{"compound": "MnHfSb2O8", "space_group": "Cmmm", "method": "r²SCAN+U", "bulk modulus B [GPa]": 191}
{"compound": "Rh2NiMn", "space_group": "#123", "method": "r²SCAN", "bulk modulus B [GPa]": 209}
{"compound": "BaYbCdSb2", "space_group": "Cmc21", "method": "r²SCAN+rVV10", "bulk modulus B [GPa]": 41}
{"compound": "Mg14CuCaO16", "space_group": "#123", "method": "r²SCAN", "bulk modulus B [GPa]": 162}
{"compound": "AgOF2", "space_group": "#5", "method": "r²SCAN+rVV10", "bulk modulus B [GPa]": 17}
{"compound": "Sc3Cu2Al", "space_group": "P4/mmm", "method": "r²SCAN", "bulk modulus B [GPa]": 90}
{"compound": "Zn6Ca5", "space_group": "#65", "method": "r²SCAN", "bulk modulus B [GPa]": 36}
{"compound": "CdCa2As2", "space_group": "#36", "method": "r²SCAN+rVV10", "bulk modulus B [GPa]": 48}
{"compound": "Al6IrRh5", "space_group": "#65", "method": "r²SCAN", "bulk modulus B [GPa]": 221}
{"compound": "CaSiF6·2H2O", "space_group": "P21/c", "method": "r²SCAN", "bulk modulus B [GPa]": 44}
{"compound": "Mg2Cu", "space_group": "I4/mcm", "method": "r²SCAN", "bulk modulus B [GPa]": 60}
{"compound": "TiZr2Hf", "space_group": "#119", "method": "r²SCAN", "bulk modulus B [GPa]": 92}